DFT results

triclinic Nb8SnCa7F48 (P1) by r2SCAN (remark: the magnetic order is undecided) -> magnetic moment 0.12 μB per atom
orthorhombic TaTiB3 (111) (Cmcm) by PBEsol -> surface energy 3.59 J/m²